Simulation summary

Compound  Case  Theory  Remark  Result
amorphous In-Zn-O with In:Zn = 1:5  Zn atom (bonded to 4 O; 2.33 Å from the defect) at an O vacancy (charge +2; the missing O was bonded to 4 Zn; nearest metals Zn at 2.2 Å, Zn at 2.2 Å, Zn at 2.3 Å, Zn at 2.6 Å and In at 2.9 Å)  r2SCAN  such values missed their lab check; a learned potential made the glass  ⁶⁷Zn quadrupolar coupling constant C_Q 24.0 MHz; EFG tensor asymmetry 0.69
amorphous phase of In-Ga-Zn-O with 5:1:6 cation stoichiometry  Zn atom (bonded to 4 O; 3.31 Å from the defect) at interstitial H (charge -1; as H on metal; nearest metals Zn at 1.7 Å, In at 1.9 Å, Zn at 2.2 Å, Zn at 3.3 Å and Zn at 3.3 Å)  HSE06 on r2SCAN geometries  such values missed their lab check; a learned potential made the glass; usually not the lowest form at this charge  ⁶⁷Zn quadrupolar coupling constant C_Q 29.3 MHz
amorphous Ga-Zn oxide (Ga:Zn = 2:1)  Zn atom (with a share of the trapped electrons; neighbours O at 1.95, 1.98 and 2.03 Å; nearest metal Zn at 2.45 Å; 2.58 Å from the defect) at interstitial H (charge -1; as a hydroxyl; nearest metals Zn at 2.3 Å, Ga at 2.4 Å, Ga at 2.5 Å, Zn at 2.6 Å and Ga at 3.3 Å)  HSE06 on r2SCAN geometries  such values missed their lab check; a learned potential made the glass; it may ionize in a larger cell; metals trap two of the electrons  ⁶⁷Zn quadrupolar coupling constant C_Q 14.8 MHz; EFG tensor asymmetry 0.40
amorphous Ga-Zn-O with Ga:Zn = 1:2  Zn atom (bonded to 4 O; 3.92 Å from the defect) at an O vacancy holding one H (charge +1; as H on metal; the missing O was bonded to 1 Ga and 2 Zn; nearest metals Ga at 1.7 Å, Zn at 1.9 Å, Zn at 3.3 Å, Zn at 3.3 Å and Ga at 3.3 Å)  r2SCAN  such values missed their lab check; a learned potential made the glass  ⁶⁷Zn quadrupolar coupling constant C_Q 20.5 MHz; EFG tensor asymmetry 0.63
amorphous phase of In-Ga-Zn-O with 4:1:1 cation stoichiometry  Zn atom (neighbours O at 1.88, 2.00 and 2.06 Å; H at 1.62 Å; nearest metal In at 3.02 Å; 1.62 Å from the defect) at an O vacancy holding one H (charge -1; as H on metal; the missing O was bonded to 3 In and 1 Zn; nearest metals In at 1.9 Å, Zn at 2.2 Å, In at 2.3 Å, In at 2.5 Å and Ga at 3.2 Å)  HSE06 on r2SCAN geometries  such values missed their lab check; a learned potential made the glass; it may ionize in a larger cell; metals trap two of the electrons, and in HSE06 such forms are almost never as stable as charge +1  ⁶⁷Zn quadrupolar coupling constant C_Q -21.8 MHz; EFG tensor asymmetry 0.81
amorphous phase of In-Ga-Zn-O with 2:1:2 cation stoichiometry  Zn atom (bonded to 5 O; to 4 O without the defect; 3.27 Å from the defect) at an O vacancy with one H 3.2 Å away (charge -1; as H on metal; the missing O was bonded to 1 In, 1 Ga and 2 Zn; the metals nearest to the vacant site are Ga at 1.5 Å, In at 1.9 Å, Zn at 2.2 Å, In at 3.0 Å and In at 3.6 Å)  r2SCAN  such values missed their lab check; a learned potential made the glass; metals trap two of the electrons, and in HSE06 such forms are almost never as stable as charge +1; the sign means little, as η is near 1  ⁶⁷Zn quadrupolar coupling constant C_Q 18.5 MHz; EFG tensor asymmetry 0.96
amorphous Ga-Zn-O with Ga:Zn = 1:5  Zn atom (bonded to 3 O; to 4 O without the defect; 3.98 Å from the defect) at interstitial H (charge +1; as a hydroxyl; nearest metals Zn at 2.4 Å, Zn at 2.5 Å, Zn at 2.6 Å, Zn at 2.6 Å and Ga at 2.8 Å)  r2SCAN  such values missed their lab check; a learned potential made the glass  ⁶⁷Zn quadrupolar coupling constant C_Q 48.3 MHz; EFG tensor asymmetry 0.29
amorphous In-Zn-O with In:Zn = 2:1  Zn atom (bonded to 5 O at 2.00 to 2.11 Å), defect-free, melt-quenched sample 6  HSE06 on r2SCAN geometries  such values missed their lab check; a learned potential made the glass  ⁶⁷Zn quadrupolar coupling constant C_Q 11.8 MHz
amorphous In-Zn-O with In:Zn = 1:2  Zn atom (bonded to 5 O; 3.06 Å from the defect) at interstitial H (charge -1; as H on metal; nearest metals Zn at 1.6 Å, In at 2.2 Å, Zn at 2.4 Å, Zn at 3.1 Å and In at 3.3 Å)  LAK on r2SCAN geometries  such values missed their lab check; a learned potential made the glass; usually not the lowest form at this charge  ⁶⁷Zn quadrupolar coupling constant C_Q 17.0 MHz
amorphous In-Ga-Zn oxide (In:Ga:Zn = 1:3:6)  Zn atom (bonded to 4 O; 2.14 Å from the defect) at an O vacancy (charge 0; the missing O was bonded to 1 In, 1 Ga and 2 Zn; nearest metals In at 1.6 Å, Ga at 1.9 Å, Zn at 2.1 Å, Zn at 2.1 Å and Zn at 3.5 Å)  LAK on r2SCAN geometries  such values missed their lab check; a learned potential made the glass  ⁶⁷Zn quadrupolar coupling constant C_Q 43.8 MHz
amorphous In-Ga-Zn oxide (In:Ga:Zn = 2:1:3)  Zn atom (bonded to 4 O; 2.70 Å from the defect) at an O vacancy holding two H (charge +2; as one H on metal and a hydroxyl; the missing O was bonded to 1 Ga and 3 Zn; nearest metals Zn at 1.9 Å, Zn at 2.0 Å, Zn at 2.3 Å, Ga at 3.1 Å and Zn at 3.4 Å)  r2SCAN  such values missed their lab check; a learned potential made the glass  ⁶⁷Zn quadrupolar coupling constant C_Q -21.3 MHz; EFG tensor asymmetry 0.29
amorphous Ga-Zn-O with Ga:Zn = 1:1  Zn atom (bonded to 4 O; 2.94 Å from the defect) at an O vacancy holding one H (charge +1; as H on metal; the missing O was bonded to 1 Ga and 3 Zn; nearest metals Zn at 1.7 Å, Zn at 2.0 Å, Ga at 2.1 Å, Zn at 2.9 Å and Ga at 3.4 Å)  LAK on r2SCAN geometries  such values missed their lab check; a learned potential made the glass  ⁶⁷Zn quadrupolar coupling constant C_Q 25.7 MHz
amorphous phase of In-Ga-Zn-O with 1:1:2 cation stoichiometry  Zn atom (bonded to 4 O; to 5 O without the defect; 2.35 Å from the defect) at an O vacancy with one H 4.3 Å away (charge -1; as H on metal; the missing O was bonded to 2 In and 2 Zn; the metals nearest to the vacant site are In at 1.7 Å, Zn at 1.9 Å, Zn at 2.0 Å, Zn at 2.6 Å and Zn at 3.3 Å)  LAK on r2SCAN geometries  such values missed their lab check; a learned potential made the glass; it may ionize in a larger cell; metals trap two of the electrons, and in HSE06 such forms are almost never as stable as charge +1; includes a lasting rearrangement of the glass  ⁶⁷Zn quadrupolar coupling constant C_Q 31.4 MHz
amorphous In-Ga-Zn oxide (In:Ga:Zn = 1:1:4)  Zn atom (bonded to 4 O; 3.88 Å from the defect) at an O vacancy (charge +2; the missing O was bonded to 1 In and 2 Zn; nearest metals Zn at 1.9 Å, Zn at 2.2 Å, Zn at 2.6 Å, In at 3.0 Å and In at 3.4 Å)  LAK on r2SCAN geometries  such values missed their lab check; a learned potential made the glass  ⁶⁷Zn quadrupolar coupling constant C_Q -15.5 MHz
am-InGaZnO4  Zn atom (neighbours O at 1.93, 1.94 and 1.94 Å; H at 1.66 Å; nearest metal Zn at 2.80 Å; 1.66 Å from the defect) at an O vacancy with one H 2.4 Å away (charge -1; as H on metal; the missing O was bonded to 3 In and 1 Ga; the metals nearest to the vacant site are Ga at 1.4 Å, In at 1.9 Å, In at 2.1 Å, In at 2.5 Å and Ga at 3.4 Å)  LAK on r2SCAN geometries  such values missed their lab check; a learned potential made the glass; it may ionize in a larger cell; metals trap two of the electrons, and in HSE06 such forms are almost never as stable as charge +1  ⁶⁷Zn quadrupolar coupling constant C_Q -12.5 MHz; EFG tensor asymmetry 0.84
amorphous In-Ga-Zn oxide (In:Ga:Zn = 4:2:3)  Zn atom (neighbours O at 1.90, 2.07 and 2.08 Å; H at 1.57 Å; nearest metal In at 3.07 Å; 1.57 Å from the defect) at an O vacancy holding one H (charge -1; as H on metal; the missing O was bonded to 3 In and 1 Zn; nearest metals In at 2.0 Å, In at 2.0 Å, Zn at 2.3 Å, In at 2.7 Å and Zn at 3.2 Å)  HSE06 on r2SCAN geometries  such values missed their lab check; a learned potential made the glass; it may ionize in a larger cell; metals trap two of the electrons, and in HSE06 such forms are almost never as stable as charge +1; the sign means little, as η is near 1  ⁶⁷Zn quadrupolar coupling constant C_Q 32.5 MHz; EFG tensor asymmetry 0.95